Computed values

| Crystal | Case | Theory | Remark | Result |
|---|---|---|---|---|
| CH$_3$ adsorbed on a (211) iridium surface already carrying 1.6 ethylcyclopentadienyl ligands per square nanometer | cell cross-section 1.82 nm^2 | RPBE//rev-vdW-DF2 | the same calculation in rev-vdW-DF2 missed its lab check on clean surfaces | adsorption energy (negative if bound) -2.00 eV |
| GaEt3 adsorbed on bare AlN(10-10) | 1.08 intact molecules per nm² | ωB97M-V//r2SCAN+rVV10 | not checked against measurements; at best metastable, as a reacted form is lower in r2SCAN+rVV10 | adsorption energy (negative if bound) -2.91 eV |
| adsorbed HCHO on Al-terminated Ni$_2$Al$_3$(10-11) | - | RPBE//rev-vdW-DF2 | the same calculation in rev-vdW-DF2 missed its lab check | adsorption energy (negative if bound) -2.02 eV; formation energy (against CH4(g), H2O(g) and H2(g)) 0.35 eV |
| SiMe4 adsorbed on bare TiN(111), ending in Ti | 1.08 intact molecules per nm² | vdW-DF2 | the same calculation in r2SCAN+rVV10 missed its lab check; at best metastable, as a reacted form is lower in r2SCAN+rVV10 | adsorption energy (negative if bound) -0.13 eV |